Simulation summary

A sheet of PtLaI was studied in HISS, where its theoretical widest gap near the Fermi level equals 1.478 eV and its theoretical gap between filled and empty levels equals 1.478 eV.

Within hybrid DFT (HSE06), neutral V$_{Cl}$ (site 2 of 2) in Rb$_{4}$HCl$_{2}$Br in P2/m (periodic cell with 32 atoms) is found to have a theoretical widest gap near the Fermi level of 2.834 eV, a theoretical gap between filled and empty levels of 0.719 eV, a net spin moment of the cell of 1 μB and a largest spin moment on one atom of 0.016 μB.

Within hybrid DFT (HSE06), neutral V$_{Mg}$ (site 3 of 3) in AlGaMg$_{3}$N$_{4}$ in Cc (periodic cell with 36 atoms) is found to have a theoretical widest gap near the Fermi level of 2.642 eV, a theoretical gap between filled and empty levels of 0.000 eV and a largest spin moment on one atom of 0.434 μB.

Neutral Se$_{Rh}$ in RhNaSe$_{2}$ in R-3m (periodic cell with 28 atoms) was studied in hybrid DFT (HSE06), where its theoretical widest gap near the Fermi level equals 1.326 eV and its theoretical gap between filled and empty levels equals 0.000 eV.